First-principles data

- Si–N bond-breaking reaction between OH⁻ and a cluster mimicking silicon nitride (Si(NHSiH<sub>3</sub>)F<sub>2</sub>-NHSiH<sub>3</sub>) under aqueous conditions, plus 3 explicit H2O, etchant conc. 1 M, proceeding associatively: LC-ωPBE-D3(BJ)/SMD//B3LYP-D4 (remark: this method missed its lab check; ωB97M-V's Si-N barriers are far below those from measured etch rates) Gibbs energy of activation at 25 °C taken as the largest increase from the reactants or any preceding minimum 52.1 kJ mol⁻¹, base-10 logarithm of the per-bond Eyring rate in s⁻¹ at 25 °C and an etchant concentration of 1 mol L⁻¹ 3.7